First-principles data

Compound & Space group & System & Method & Surface energy σ [J/m2] \\
\hline
full-Heusler YPd$_{2}$Sn & - & (110) surface plane & r²SCAN & 1.05 \\
Sr$_{10}$Ca$_{2}$Ga$_{4}$Al$_{10}$O$_{32}$Te & I$\bar{4}$, no. 82 & (211) surface plane & r²SCAN & 1.06 \\
GaAlTe2 & R3m & (11-20) surface & r2SCAN+rVV10 & 0.70 \\
LaIr$_{2}$Si$_{2}$ & I4/mmm, no. 139 & (104) surface plane & r2SCAN+rVV10 & 1.89 \\
K$_{3}$Au$_{2}$In$_{5}$ & Ibam, no. 72 & (011) surface plane & r²SCAN & 0.37 \\
Sr$_{4}$WO$_{7}$ & P2$_{1}$, no. 4 & (101) surface plane & r²SCAN & 1.00 \\
Np$_{4}$Zr$_{5}$C$_{5}$N$_{4}$ & I4/mmm, no. 139 & (110) surface plane & r²SCAN & 1.13 \\
Ca4ScGaAl2O10 & P21/c & (010) surface & GGA-PBEsol & 1.31 \\
Ta$_{5}$N$_{6}$ & P6$_{3}$/mcm, no. 193 & (20$\bar{2}$3) surface plane & r²SCAN & 2.31 \\
Ni$_{3}$Ru$_{2}$Al$_{6}$ & Immm, no. 71 & (011) surface plane, ISPIN = 1 & DFT-LDA & 2.16 \\
Y$_{2}$Pd$_{6}$B & R$\bar{3}$m, no. 166 & (10$\bar{1}$1) surface plane & GGA-PBEsol & 1.34 \\
chalcopyrite In$_{0.5}$Al$_{0.5}$As & - & (110) surface plane & r2SCAN+rVV10 & 0.83 \\